Calculated properties

| compound | case | theory | remark | segregation energy from the film's middle (negative if favorable) [eV per Lu] |
|---|---|---|---|---|
| unsupported (101) nanosheet comprising 6 cationic layers of t-HfO₂ (P42/nmc) | orientation given for a 3.6 × 3.6 × 5.2 Å bulk cell, uncapped, lutetium doping in the outermost cation plane, 2 Lu in place of Hf with 1 oxygen vacancy per 45 Å² cell | one-shot HSE06 on r2SCAN+rVV10 orbitals and geometries | the same calculation in r2SCAN+rVV10 missed its lab check; the doped film is only metastable; includes the doped film's leaving its phase with the dopants in the middle | 0.01 |